First-principles data

Formula	Space group	Theory	Result
Mn$_2$O$_9$Sr$_3$Ti	P$\bar{3}$m1, trigonal	r2SCAN+U	stiffness coefficient c$_{11}$ 361 GPa; stiffness coefficient c$_{12}$ 105 GPa; stiffness coefficient c$_{13}$ 101 GPa; stiffness coefficient c$_{33}$ 363 GPa; stiffness coefficient c$_{44}$ 124 GPa; stiffness coefficient c$_{14}$ 6.0 GPa
Fe$_2$S$_3$Tl	P2$_1$/m, monoclinic	r²SCAN	stiffness coefficient c$_{46}$ 2.8 GPa
Cu$_2$Zn$_{20}$Zr	Fd$\bar{3}$m, cubic	r²SCAN	stiffness coefficient c$_{11}$ 152 GPa; stiffness coefficient c$_{12}$ 82.2 GPa; stiffness coefficient c$_{44}$ 57.6 GPa
Hf5In2Al	I4/mmm	r²SCAN	stiffness coefficient c$_{11}$ 144 GPa; stiffness coefficient c$_{12}$ 113 GPa; stiffness coefficient c$_{13}$ 71.0 GPa; stiffness coefficient c$_{33}$ 175 GPa; stiffness coefficient c$_{44}$ 78.5 GPa; stiffness coefficient c$_{66}$ 79.0 GPa
Pd4Pt2Au3	C2/m	r²SCAN	stiffness coefficient c$_{46}$ 0.0 GPa
GdMgPd	P$\bar{6}$2m, hexagonal	r²SCAN	stiffness coefficient c$_{11}$ 97.3 GPa; stiffness coefficient c$_{12}$ 56.5 GPa; stiffness coefficient c$_{13}$ 65.5 GPa; stiffness coefficient c$_{33}$ 91.2 GPa; stiffness coefficient c$_{44}$ 33.0 GPa
Ir$_2$NbRh	P4/mmm, tetragonal	r²SCAN	stiffness coefficient c$_{11}$ 524 GPa; stiffness coefficient c$_{12}$ 203 GPa; stiffness coefficient c$_{13}$ 223 GPa; stiffness coefficient c$_{33}$ 510 GPa; stiffness coefficient c$_{44}$ 240 GPa; stiffness coefficient c$_{66}$ 237 GPa
Ru2GaSn	Fm-3m	r²SCAN	stiffness coefficient c$_{11}$ 353 GPa; stiffness coefficient c$_{12}$ 137 GPa; stiffness coefficient c$_{44}$ 74.8 GPa
CaFeLaO$_6$Ta	Pc, monoclinic	r2SCAN+U	stiffness coefficient c$_{11}$ 239 GPa; stiffness coefficient c$_{12}$ 113 GPa; stiffness coefficient c$_{13}$ 119 GPa; stiffness coefficient c$_{22}$ 205 GPa; stiffness coefficient c$_{23}$ 129 GPa; stiffness coefficient c$_{33}$ 253 GPa
CuGeSc$_2$	P2$_1$/m, monoclinic	r²SCAN	stiffness coefficient c$_{44}$ 75.4 GPa; stiffness coefficient c$_{55}$ 43.3 GPa; stiffness coefficient c$_{66}$ 71.9 GPa; stiffness coefficient c$_{15}$ 2.0 GPa; stiffness coefficient c$_{25}$ -6.2 GPa; stiffness coefficient c$_{35}$ 15.8 GPa
B$_2$F$_8$Ge	C2, monoclinic	r2SCAN+rVV10	stiffness coefficient c$_{44}$ 13.3 GPa; stiffness coefficient c$_{55}$ 27.5 GPa; stiffness coefficient c$_{66}$ 10.1 GPa; stiffness coefficient c$_{15}$ 7.0 GPa; stiffness coefficient c$_{25}$ -3.7 GPa; stiffness coefficient c$_{35}$ 8.7 GPa
As$_4$Ir$_2$Sr$_3$	C2/m, monoclinic	r²SCAN	stiffness coefficient c$_{44}$ 17.7 GPa; stiffness coefficient c$_{55}$ 33.4 GPa; stiffness coefficient c$_{66}$ 41.1 GPa; stiffness coefficient c$_{15}$ 19.1 GPa; stiffness coefficient c$_{25}$ 10.8 GPa; stiffness coefficient c$_{35}$ 0.3 GPa